## hydroxylated m-HfO2(-111) slab with 2.3 singly coordinated and 2.3 bridge-bonded OH groups per nm² of surface, surface Hf atom (bonded to 6 O, and to O of the adsorbate; 1.8 Å below the adsorbate-free surface's top heavy atom) beside intact adsorbed MoO2Cl2, surface coverage 0.76 nm⁻²
r2SCAN on r2SCAN+rVV10 geometries results
ground-state partial charge on Hf from Bader analysis: 2.65 e
QTAIM charge of Hf in the presence of the core hole, including the hole's charge: 2.81 e